Formula  Symmetry  lab value  Method  Result
RaSnS3  P6_3/mmc  -  r2SCAN+rVV10  calculated direct band gap 1.04 eV
LiLuF4  I41/a  band gap 10.4 eV (scheelite, single crystal)  DFT (r2SCAN)  calculated direct band gap 8.08 eV
LiBiS2  Pnma  -  hybrid DFT (HSE06)  calculated direct band gap 2.40 eV; bandgap calculated with spin–orbit coupling (SOC) 1.86 eV
Y2TeO6  P321  -  hybrid DFT (HSE06)  calculated direct band gap 5.32 eV